Calculations on Hf3Ta2N5 (C2/m) with DFT (r2SCAN) yield a cell volume per atom of 11 Å³ per atom.

Calculations on Ag3SeH (Pm-3m) with MS2 yield a cell volume per atom of 15 Å³ per atom.

Calculations on La2Pt3Hg3 (Amm2) with DFT (PBEsol) yield a cell volume per atom of 22 Å³ per atom.

With CHGNet 0.3.0 (machine-learned potential), we obtain for Co2Pt2Ni (Imm2) (-1.5% (001) biaxial strain) a cell volume per atom of 13 Å³ per atom.

With DFT (r2SCAN), we obtain for Fe2CrCSn (P4/mmm) (-1% (001) biaxial strain) (remark: doubtful) a cell volume per atom of 12 Å³ per atom.

Calculations on Ge2SeTe (Cm) (+1.5% (001) biaxial strain) with DFT (r2SCAN) yield a cell volume per atom of 26 Å³ per atom.

With MACE-MPA-0 (machine-learned potential), we obtain for PdCo3Ni4Ge4 (P3m1) a cell volume per atom of 12 Å³ per atom.

Calculations on BaPb3 (R-3m) (-0.8% biaxial strain in the (0001) plane) with DFT (PBEsol) yield a cell volume per atom of 32 Å³ per atom.

Calculations on MnCo4Al5 (P4/mmm) with DFT (PBEsol) yield a cell volume per atom of 11 Å³ per atom.

With HSE12+SOC, we obtain for BaSnS3 (Cmcm) a cell volume per atom of 24 Å³ per atom.

With DFT-LDA, we obtain for CrVZrN3 (P3m1) (+0.75% (0001) biaxial strain) a cell volume per atom of 9 Å³ per atom.

Calculations on Si5C (Fmmm) with DFT (r2SCAN) yield a cell volume per atom of 18 Å³ per atom.

Calculations on CaAl2SiO6 (Cc) with DFT (PBEsol) yield a cell volume per atom of 11 Å³ per atom.

With rev-vdW-DF2, we obtain for YOI (R-3m) (+1.2% (0001) biaxial strain) a cell volume per atom of 24 Å³ per atom.

Calculations on BrI (Cmcm) (initial space group Cmcm) with r2SCAN+D3(BJ) yield a cell volume per atom of 37 Å³ per atom.

With DFT (PBEsol), we obtain for Sc2Ti2WAl3 (I-4m2) a cell volume per atom of 17 Å³ per atom.